r2SCAN meta-GGA predicts that Ni4Zn8In (space group I4/mmm, #139) has a worst-axis ρ_0λ of 16.5 ×10⁻¹⁶ Ω m².
r2SCAN meta-GGA gives Mg7PtGe2 (space group P3m1) a worst-axis ρ_0λ of 31.6 ×10⁻¹⁶ Ω m².
r2SCAN meta-GGA predicts that Mg14SnBi (space group Amm2, #38) has a worst-axis ρ_0λ of 16.9 ×10⁻¹⁶ Ω m².
r2SCAN meta-GGA gives Ti5Mo4Zn (space group P4/mmm, #123) a worst-axis ρ_0λ of 15.0 ×10⁻¹⁶ Ω m².